r²SCAN gives Al8Mn4Sc [I4/mmm] a real part ε1 of the complex permittivity for 633 nm light of -0.34 and an ε2 at 633 nm of 24.

r²SCAN gives CaMnCuC [P4/nmm] a real part ε1 of the complex permittivity for 633 nm light of -3.0 and an ε2 at 633 nm of 14.

r²SCAN predicts that DyH2 [Fm-3m] has a real part ε1 of the complex permittivity for 633 nm light of 2.8 and an ε2 at 633 nm of 0.34.

r²SCAN gives Rh2VTa5 [P-4m2] a real part ε1 of the complex permittivity for 633 nm light of -2.2 and an ε2 at 633 nm of 41.